vdW-DF-C09 predicts that substitutional Cd on the Ga site (Cd<sub>Ga</sub>) (site 2 of 2) in F<sub>6</sub>GaLiRb<sub>2</sub> in R-3m, #166 (on 1 of 4 sublattice sites) has a net spin moment of the cell of 1 μB and a largest spin moment on one atom of 0.174 μB. MS-B86bl predicts that substitutional As on the Si site (As<sub>Si</sub>) in zinc silicate-V in Imma, #74 (on 1 of 4 sublattice sites) has a net spin moment of the cell of 0.969 μB and a largest spin moment on one atom of 0.197 μB. r²SCAN gives substitutional Si on the Zn site (Si<sub>Zn</sub>) in B1 zinc oxide (on 1 of 16 sublattice sites) (remark: doubtful: the moment doesn't fit the electron count, so bands are partly filled on this k-mesh) a net spin moment of the cell of 0.592 μB and a largest spin moment on one atom of 0.045 μB. PBEsol+SOC gives substitutional Y on the Np site (Y<sub>Np</sub>) in fluorite neptunium dioxide (on 1 of 8 sublattice sites) (remark: doubtful: the moment doesn't fit the electron count, so bands are partly filled on this k-mesh) a net spin moment of the cell of 17.71 μB, a largest spin moment on one atom of 2.630 μB and a largest orbital moment on one atom, in size of 2.411 μB. PBEsol predicts that substitutional As on the O site (As<sub>O</sub>) in lithium oxide in Fm-3m, #225 (on 1 of 16 sublattice sites) has a net spin moment of the cell of 1 μB and a largest spin moment on one atom of 0.335 μB. r²SCAN predicts that substitutional Ge on the O site (Ge<sub>O</sub>) (site 2 of 5) in beta-magnesium molybdate (on 1 of 32 sublattice sites) has a net spin moment of the cell of 2 μB. PBEsol predicts that Zn substituting for Ga in a sheet of RhGaSe3 (1 in 4) (remark: doubtful: the moment doesn't fit the electron count, so bands are partly filled on this k-mesh) has a net spin moment of the cell of 0.559 μB and a largest spin moment on one atom of 0.064 μB. r²SCAN gives a neutral Sr monovacancy (V<sub>Sr</sub>) in strontium hafnate in R-3, #148 (30-atom simulation cell) (remark: doubtful) a net spin moment of the cell of 1.997 μB. HSE06 predicts that substitutional Pb on the Al site (Pb<sub>Al</sub>) (site 4 of 5) in Al<sub>5</sub>In<sub>3</sub>N<sub>8</sub> in Cm, #8 (on 1 of 10 sublattice sites) (remark: doubtful) has a net spin moment of the cell of 0.500 μB and a largest spin moment on one atom of 0.123 μB. r²SCAN+rVV10 gives a neutral Pd monovacancy (V<sub>Pd</sub>) in ClF<sub>3</sub>K<sub>2</sub>Pd in Amm2, #38 (28-atom simulation cell) a net spin moment of the cell of 0.000 μB and a largest spin moment on one atom of 0.534 μB. PBEsol predicts that substitutional B on the P site (B<sub>P</sub>) in Co<sub>2</sub>LaPSi in I4mm, #107 (on 1 of 5 sublattice sites) (remark: doubtful) has a net spin moment of the cell of 0.000 μB. r²SCAN+rVV10 predicts that Ga substituting for Fe in LiFeMoO4Cl in P21/m (1 in 4) has a net spin moment of the cell of 11 μB and a largest spin moment on one atom of 3.385 μB. optB88-vdW predicts that substitutional Mn on the W site (Mn<sub>W</sub>) in 2H-tungsten ditelluride (on 1 of 8 sublattice sites) has a net spin moment of the cell of 1 μB and a largest spin moment on one atom of 2.522 μB. r²SCAN predicts that substitutional As on the Se site (As<sub>Se</sub>) (site 2 of 2) in MgSe<sub>2</sub>Zn in Pmc2<sub>1</sub>, #26 (on 1 of 16 sublattice sites) has a net spin moment of the cell of 1 μB and a largest spin moment on one atom of 0.364 μB. r²SCAN+rVV10 gives substitutional Ta on the Sn site (Ta<sub>Sn</sub>) (3-fold site) in tritin tetroxide in P2<sub>1</sub>/c, #14 (on 1 of 12 sublattice sites) a net spin moment of the cell of 1 μB. r²SCAN gives a neutral Mg monovacancy (V<sub>Mg</sub>) in MgO<sub>3</sub>Zn<sub>2</sub> in I-4m2, #119 (30-atom simulation cell) a net spin moment of the cell of 2 μB and a largest spin moment on one atom of 0.267 μB. PBEsol predicts that substitutional Pb on the In site (Pb<sub>In</sub>) (site 1 of 2) in Ag<sub>2</sub>In<sub>2</sub>Se<sub>6</sub>Si in Cc, #9 (on 1 of 8 sublattice sites) (remark: doubtful: the moment doesn't fit the electron count, so bands are partly filled on this k-mesh) has a net spin moment of the cell of 0.875 μB and a largest spin moment on one atom of 0.127 μB. N12 gives substitutional Sb on the Te site (Sb<sub>Te</sub>) (site 4 of 6) in SeTe<sub>6</sub>Zn<sub>7</sub> in R3m, #160 (on 1 of 18 sublattice sites) (remark: doubtful: the moment doesn't fit the electron count, so bands are partly filled on this k-mesh) a net spin moment of the cell of 0.536 μB and a largest spin moment on one atom of 0.064 μB. PBEsol predicts that substitutional Cd on the Ta site (Cd<sub>Ta</sub>) in fergusonite lutetium tantalate in C2/c, #15 (12.5% Cd doping) has a net spin moment of the cell of 3 μB and a largest spin moment on one atom of 0.564 μB. r²SCAN predicts that a neutral O monovacancy (V<sub>O</sub>) (site 2 of 4) in FKNb<sub>2</sub>O<sub>6</sub>Sr in Immm, #71 (44-atom simulation cell) (remark: doubtful: the moment doesn't fit the electron count, so bands are partly filled on this k-mesh) has a net spin moment of the cell of 1.778 μB and a largest spin moment on one atom of 0.169 μB. PBEsol gives substitutional Hg on the Ag site (Hg<sub>Ag</sub>) in AgFRaS in P4/nmm, #129 (on 1 of 8 sublattice sites) (remark: doubtful: the moment doesn't fit the electron count, so bands are partly filled on this k-mesh) a net spin moment of the cell of 0.775 μB and a largest spin moment on one atom of 0.159 μB. LDA predicts that Re substituting for Zn in stannite Cu2ZnGeS4 in I-42m (1 in 5) (remark: doubtful) has a net spin moment of the cell of 0.000 μB and a largest spin moment on one atom of 0.000 μB. vdW-DF2 predicts that a neutral Br interstitial (Br<sub>i</sub>) in BrClSr in P4/nmm, #129 (24-atom simulation cell) has a net spin moment of the cell of 1 μB and a largest spin moment on one atom of 0.380 μB. HLE17 predicts that substitutional Pb on the Ag site (Pb<sub>Ag</sub>) in Ag<sub>2</sub>C<sub>2</sub>CaO<sub>6</sub> in R-3, #148 (on 1 of 8 sublattice sites) has a net spin moment of the cell of 1 μB and a largest spin moment on one atom of 0.199 μB.